DFT results

PET-OMat-S (machine-learned potential) predicts that the (0 0 1) surface of orthorhombic Zr2BN (space group #63) (9.5 Å film) has a specific surface energy of 2.30 J/m2. PBEsol predicts that the (11-20) surface of hexagonal intermetallic TaSn2 (space group #180) (11.6 Å film) has a specific surface energy of 1.34 J/m2. SG4 gives the (10-10) surface of hexagonal intermetallic CaPtSn (space group #189) (6.4 Å film) (remark: doubtful: it includes the strain energy of another functional's geometry) a specific surface energy of 1.03 J/m2. r2SCAN predicts that the (10-11) surface of hexagonal ZrO (space group #189) (10.4 Å film) has a specific surface energy of 1.68 J/m2. HSEsol gives the (0 0 1) surface of orthorhombic intermetallic Ni3Al (space group #59) (8.6 Å film) (remark: doubtful: it includes the strain energy of another functional's geometry) a specific surface energy of 2.23 J/m2. PET-MAD-S 1.6 (machine-learned potential) gives the (0 1 0) surface of orthorhombic SrYAgSTe2 (space group #63) (21.4 Å film) a specific surface energy of 0.60 J/m2. LDA predicts that the (1 1 0) surface of tetragonal intermetallic RhNiCu4 (space group #123) (7.3 Å film) (remark: doubtful: it includes the strain energy of another functional's geometry) has a specific surface energy of 2.31 J/m2. HSE06 predicts that the (11-20) surface of trigonal intermetallic RuRhCoAl3 (space group #156) (8.3 Å film) (remark: doubtful: it includes the strain energy of another functional's geometry) has a specific surface energy of 2.56 J/m2. HSE06 predicts that the (100) surface of YIr2P2 (space group P4/nmm) (8.2 Å film) (remark: doubtful: it includes the strain energy of another functional's geometry) has a specific surface energy of 1.38 J/m2. r2SCAN gives the (0001) surface of hexagonal intermetallic CaMg3Cu3 (space group #176) (8.4 Å film) a specific surface energy of 0.89 J/m2. HSE06 predicts that the (11-20) surface of trigonal intermetallic Pt2Ga2Al (space group #164) (12.7 Å film) (remark: doubtful: it includes the strain energy of another functional's geometry) has a specific surface energy of 1.30 J/m2. PBEsol predicts that the (0001) surface of rhombohedral intermetallic Ca4Pt3 (space group #166) (7.9 Å film) has a specific surface energy of 0.56 J/m2. r2SCAN predicts that the (1 0 0) surface of tetragonal lanthanum tin selenide (La4SnSe3) (space group #139) (6.1 Å film) has a specific surface energy of 0.59 J/m2. LDA gives the (100) surface of CoCuAl (space group P21/m) (7.7 Å film) (remark: doubtful: it includes the strain energy of another functional's geometry) a specific surface energy of 2.27 J/m2. PBEsol gives the (100) surface of LaScTiIr2 (space group I-4m2) (6.4 Å film) a specific surface energy of 1.56 J/m2. r2SCAN gives the (0 0 1) surface of orthorhombic intermetallic CoNi2 (space group #71) (7.3 Å film) (remark: doubtful: it includes the strain energy of another functional's geometry) a specific surface energy of 2.52 J/m2.